monoclinic Ag₂GeTe₃(010) surface in Cc, Te-terminated, with GeTe beneath, from the bulk band edges | HSE06 | electron affinity 4.8 eV